Crystal; Symmetry; Case; Functional; Remark; Magnetic moment per atom [μB/atom]; experimental value
FeMnMoZn; F-43m; -; vdW-DF2; -; 0.19; -
TiNbCr2N4; Pmm2; at 4.5 GPa; r²SCAN; -; 0.52; -
Co; P4132; -3.6% biaxial strain in the (001) plane; HSE; -; 1.89; unstrained Co (phase not stated): saturation moment per atom = 1.72 μB (at absolute zero)
Cr2N4TiV; Pmm2; at 4.5 GPa; r²SCAN; -; 0.87; -
CoGeLa; P4/nmm; at the lattice parameters of LaCoSi; GGA-PBEsol; -; 0.07; -
Dy2O2Se; P-3m1; -; EV93; -; 2.00; -
FeLaNSn; P4/nmm; AFM stacking of FM (001) layers; r²SCAN; -; 0.00; -
BaCo2H6; P6/mmm; -; HSE12; -; 0.32; -
Co3Pd5; P4/mmm; biaxially strained by -3% in the (001) plane; LDA; -; 0.88; -
NbCr2Se5S; Cm; -; rev-vdW-DF2; -; 0.55; -
Fe5Si; P-3m1; -; GGA-PBEsol; -; 1.57; -
GaMnRh; Pnma; -; r²SCAN; not the ground state; 1.25; -
Co2O6Sb; P-31m; -; r²SCAN-L; -; 0.11; -
Ag2AlTi; P4/mmm; -; r²SCAN+SOC; -; 0.31; -
AlMn2Pt3; P4mm; -; GGA-PBEsol; -; 1.19; -
BaCuFeLuO5; P4mm; uniaxial strain ε = -0.75% along [110]; r²SCAN; not the ground state; 0.54; -
SSe5Ti2V; P3m1; +4.5% shear, axes [11-20] and [1-100]; r²SCAN+D3(BJ); -; 0.12; -
Ag2Cu2Ni3; I4mm; -; r²SCAN; -; 0.21; -
TiNiCo2; P4/mmm; at 5 GPa; rMS-RPBEl; -; 0.45; -
MoS4Se4V3; P3m1; -; r²SCAN+rVV10; -; 0.26; -
AlFe3Ta2; P4/mmm; -; OFR2; -; 0.17; -
BaF6Ru; R-3m; -; vdW-DF; -; 0.25; -
Ag6MnPt2; Immm; AFM stacking of FM (110) layers; r²SCAN; -; 0.00; -
Cr2IrO8Sb; Cmmm; -; LDA; -; 0.34; -
ZrMnO4; P21/c; -; LMBJ; -; 0.00; -
FMnS5; C2; -; SCAN+rVV10; -; 0.52; -
CsCl-type CoSi; -; uniaxial strain ε = -0.5% along [111]; r²SCAN; -; 0.46; -
AlB2-type CrB2; P6/mmm; -1.5% biaxial strain in the (0001) plane; LDA; -; 0.10; -
rhodochrosite (MnCO3); R-3c; -1% uniaxial strain along [0001]; r²SCAN; -; 0.00; -
Cu3Fe6Ni2Pd; P4/mmm; biaxially strained by -1.5% in the (001) plane; r²SCAN; -; 1.59; -
GaNiPdRh; F-43m; biaxially strained by +2% in the (001) plane; GGA-PBEsol; -; 0.21; -
TiCo7; P-6m2; +1.5% biaxial strain in the (0001) plane, other dimensions held; r²SCAN; doubtful; 1.22; -